Simulation summary

GGA-PBEsol run on ordered In0.2Sc0.4Al0.4N in Imm2 finished: bulk modulus K = 163 GPa
r²SCAN run on MoPt2-type VPt2 in Immm finished: electronic DOS in a window of about ±0.2 eV centered on the Fermi energy = 0.652 states/eV per atom, average electron speed at the Fermi level = 4.886 10⁵ m/s